Computed values

A neutral N interstitial in ZrWN (space group P4/nmm) (24-atom cell) was studied in r2SCAN meta-GGA, where its largest displacement magnitude among host-lattice atoms equals 0.485 Å.